DFT results

Nb$_2$RuPt$_3$ (#166) by DFT-PBEsol → formation energy -0.21 eV/atom
Hf$_2$SiGeO$_8$ (#119), SL with (m, n) = (1, 1) by DFT-HSE06 → formation energy -3.07 eV/atom
SnAt$_2$, 2D slab by DFT (LDA) → formation energy -0.49 eV/atom
MgCu2-type ScAl$_2$ by SevenNet-0 (machine-learned potential) → formation energy -0.52 eV/atom; vs measured: formation enthalpy = -141.6 kJ/mol (reaction calorimetry)
Hf2FeIr (Fm-3m) by SevenNet-0 (machine-learned potential) → formation energy -0.70 eV/atom
K$_2$ScInO$_4$ (#164), SL with (m, n) = (1, 1) by DFT (LDA) → formation energy -2.51 eV/atom
Co2GaGe (Fm-3m) by DFT-PBEsol → formation energy -0.24 eV/atom
Nb$_2$NiPtGe$_2$ (#14), SL with (m, n) = (2, 2) by PET-OMat-S (machine-learned potential) → formation energy -0.53 eV/atom
BaPt$_2$CuAgAu (#66), SL with (m, n) = (1, 1) by AM05 (remark: doubtful: it includes the strain energy of another functional's geometry) → formation energy -0.28 eV/atom
HfCuGa (P63/mmc) by MACE-MPA-0 (machine-learned potential) → formation energy -0.40 eV/atom
Ce2Co2SiGeH2 (P4mm), 1 + 1 superlattice by DFT-PBEsol → formation energy -0.69 eV/atom
Mg4Ta2Pd3Pt3 (P4/mmm), 1 + 1 superlattice by TM (remark: doubtful: it includes the strain energy of another functional's geometry) → formation energy -0.61 eV/atom
Ta2Rh2Cu2Ni3Pt3 (R3m), 1 + 1 superlattice by DFT-r2SCAN → formation energy -0.16 eV/atom
Ir$_2$SnPb (#187) by vdW-DF-cx (remark: doubtful: it includes the strain energy of another functional's geometry) → formation energy 0.19 eV/atom
Ni2MnFe (P4/mmm), 1 + 1 superlattice by r2SCAN-L (remark: not the ground state; doubtful: it includes the strain energy of another functional's geometry) → formation energy 0.00 eV/atom
Zn2C (Fm-3m) by SevenNet-l3i5 (machine-learned potential) → formation energy 0.60 eV/atom